Computed values

PBEsol on r2SCAN geometries gives palladium on the titanium sublattice at the γ$_{us}$ configuration for (110) slip by 1/2[1$\bar{1}$0] in titanium nitride (Fm$\bar{3}$m) (remark: not checked against measurements; a lower structure may be missing) a segregation energy (on the site nearest the fault plane, negative if bound) of -1.629 eV and a segregation energy (on the lowest site near the fault, negative if bound) of -1.602 eV. r2SCAN (VASP) predicts that Si-site Bi at the (111) ISF in silicon carbide (F$\bar{4}$3m) (net charge +1 e) (remark: not checked against measurements; uncertain by about 0.01 eV from the potential step across the fault) has a segregation energy (on the site nearest the fault plane, negative if bound, from the side of the polar fault on which the guest's energy is lower) of 0.113 eV and a segregation energy (on the lowest site near the fault, negative if bound, from the side of the polar fault on which the guest's energy is lower) of 0.060 eV.